Computed values

At the r²SCAN level, CdAs₂O₆ [P3̄1m] (at 300 K) shows a median speed (heat carriers along the best direction) of 2.5 km/s and a median lifetime (heat carriers along the best direction) of 8.0 ps.
At the r2SCAN+rVV10 level, Cu(O2)F [C2221] (at 300 K) shows a median speed (heat carriers along the worst direction) of 1.6 km/s and a median lifetime (heat carriers along the worst direction) of 7.4 ps.
According to r²SCAN, Ti₂Sn [P6₃/mmc] (at 600 K) has a median speed (heat carriers along the best direction) of 2.8 km/s and a median lifetime (heat carriers along the best direction) of 2.8 ps.
At the r²SCAN level, Ca₃(SeO₄)(TeO₃)₂ [P2₁] (at 300 K) shows a median speed (heat carriers along the best direction) of 1.7 km/s and a median lifetime (heat carriers along the best direction) of 2.1 ps.
At the r2SCAN+rVV10 level, GaS [R3m] (at 300 K) shows a median speed (heat carriers along the best direction) of 2.2 km/s and a median lifetime (heat carriers along the best direction) of 40 ps.
According to r2SCAN+rVV10, BaSrMgSbP [Cmc21] (at 300 K) has a median speed (heat carriers along the best direction) of 1.7 km/s and a median lifetime (heat carriers along the best direction) of 13 ps.
At the r2SCAN+rVV10 level, CsPrZnTe₃ [Cmcm] (at 300 K) shows a median speed (heat carriers along the best direction) of 1.2 km/s and a median lifetime (heat carriers along the best direction) of 9.3 ps.
According to r2SCAN+rVV10, Ge₂SiAs₃ [C2/m] (at 300 K) has a median speed (heat carriers along the best direction) of 2.0 km/s and a median lifetime (heat carriers along the best direction) of 41 ps.
According to r²SCAN, LaPS [Pnma] (at 600 K) has a median speed (heat carriers along the best direction) of 2.3 km/s and a median lifetime (heat carriers along the best direction) of 4.0 ps.
According to r²SCAN, Na2BeB2O5 [C2/c] (at 600 K) has a median speed (heat carriers along the best direction) of 2.4 km/s and a median lifetime (heat carriers along the best direction) of 0.79 ps.
At the r2SCAN+rVV10 level, TlAgThSe3 [Cmcm] (at 300 K) shows a median speed (heat carriers along the best direction) of 1.1 km/s and a median lifetime (heat carriers along the best direction) of 3.0 ps.
At the r²SCAN level, Dy(SeO₃)Cl [Pnma] (at 600 K) shows a median speed (heat carriers along the best direction) of 2.3 km/s and a median lifetime (heat carriers along the best direction) of 2.6 ps.